First-principles data

| compound | system | method | remark | result |
|---|---|---|---|---|
| SiH₃F on Si-terminated Mo₅Si₃(110) | - | RPBE//rev-vdW-DF2 | the same calculation in rev-vdW-DF2 missed its lab check | adsorption energy E_ads (negative = bound) -0.63 eV; formation energy relative to HF(g), SiH₄(g) and H₂(g) -1.61 eV |
| WCl₃/W(110) adsorption system | - | RPBE//rev-vdW-DF2 | the same calculation in rev-vdW-DF2 missed its lab check; some starts fell apart, so it may be short-lived | adsorption energy E_ads (negative = bound) -4.24 eV; formation energy (reference species: W(s), HCl(g), H₂(g)) -2.76 eV |
| AlMe3 adsorbed on bare cubic TaN(100), distorted | coverage 0.65 per nm², intact | vdW-DF2 | the same calculation in r2SCAN+rVV10 missed its lab check; the clean slab has a lower form in this method; the thin slab distorts; counts from the monomer, though the vapour can be largely dimers; the surface is metastable, as it has a lower form | adsorption energy (negative if bound) -1.28 eV |
| TiCl₄ adsorbate on a bare m-ZrO₂(1̄11) slab | not dissociated, surface concentration 0.75E14 cm-2 | HSE06-D3//r²SCAN+rVV10 | not checked against measurements | adsorption energy (negative if bound) -3.39 eV |
| tetrahydrofuran adsorbed on hydroxylated α-Al2O3(0001), with 15.3 bridging OH per nm² | not dissociated, surface concentration 0.73E14 cm-2 | r²SCAN+rVV10 | not checked against measurements | adsorption energy (negative if bound) -0.68 eV |
| cyclic C(C(CH₂)(CH₃))CHCHC(CH₃)CHCH adsorbed on Ru(101̄5) | - | optB88-vdW//rev-vdW-DF2 | the same calculation in rev-vdW-DF2 missed its lab check | adsorption energy E_ads (negative = bound) -3.84 eV; ΔE_form (ref. CH₄(g) and H₂(g)) 6.01 eV |
| Al(N(CH₃)₂)Br₂* on Al-terminated γ-TiAl(110) | - | RPBE//rev-vdW-DF2 | the same calculation in rev-vdW-DF2 missed its lab check | adsorption energy E_ads (negative = bound) -1.35 eV; ΔE_form, energy zero set by solid Al and HBr, CH₄, NH₃ and H₂ gases -1.33 eV |
| GaCl₃ adsorbate on a bare silicon (100) substrate, p(2×2) buckled-dimer surface | not dissociated, surface concentration 0.85E14 cm-2 | HSE06-D3//r²SCAN+rVV10 | the same calculation in r2SCAN+rVV10 missed its lab check; partly dissociated, with a bond stretched by over 18%; counts from the monomer, though the vapour can be largely dimers; at best metastable, as a reacted form is lower in r2SCAN+rVV10 | adsorption energy (negative if bound) -2.66 eV |
| AlMe2Cl adsorbed on bare GaP(110) | coverage 0.80 per nm², intact | rev-vdW-DF2//r²SCAN+rVV10 | the same calculation in r2SCAN+rVV10 missed its lab check; counts from the monomer, though the vapour can be largely dimers | adsorption energy (negative if bound) -1.57 eV |
| Et2S adsorbed on α-cristobalite SiO2(101) with 4.9 single silanols per nm² | coverage 0.61 per nm², intact | HSE06-D3//r²SCAN+rVV10 | the same calculation in r2SCAN+rVV10 missed its lab check | adsorption energy (negative if bound) -0.82 eV |
| Si₂H₆ on Si-terminated NbSi₂(101̄2) | - | optB88-vdW//rev-vdW-DF2 | the same calculation in rev-vdW-DF2 missed its lab check; some starts fell apart, so it may be short-lived | adsorption energy E_ads (negative = bound) -0.82 eV; ΔE_form (ref. SiH₄(g) and H₂(g)) -0.69 eV |
| CH3 adsorbed on Rh(111) precovered with 1.9 acac per nm² | 1.57 nm² cell, acac: acetylacetonate | optB88-vdW//rev-vdW-DF2 | the same calculation in rev-vdW-DF2 missed its lab check on clean surfaces | adsorption energy E_ads (negative = bound) -2.11 eV |
| TiCl4 adsorbed on zinc-blende ZnS(110), with one H2S for each top Zn, a third of them split into SH and H | not dissociated, surface concentration 0.82E14 cm-2 | ωB97M-V//r²SCAN+rVV10 | not checked against measurements | adsorption energy (negative if bound) -0.73 eV |
| SiCl₂ adsorbed on the clean Mo(110) surface | not dissociated, surface concentration 0.89E14 cm-2 | rev-vdW-DF2 | the same calculation in r2SCAN+rVV10 missed its lab check; at best metastable, as a reacted form is lower in r2SCAN+rVV10 | adsorption energy (negative if bound) -3.07 eV |
| MgCp2 adsorbed on chlorinated monoclinic HfO2(-111), with 2.3 terminal Cl and 6.9 bridging Cl per nm² | not dissociated, surface concentration 0.76E14 cm-2 | RPBE-D3//r²SCAN+rVV10 | not checked against measurements | adsorption energy (negative if bound) -0.45 eV |
| TaF₅ on Al-terminated Al₃Ta(110) | - | RPBE//rev-vdW-DF2 | the same calculation in rev-vdW-DF2 missed its lab check | adsorption energy E_ads (negative = bound) -0.88 eV; formation energy (reference species: Ta(s), HF(g), H₂(g)) -6.14 eV |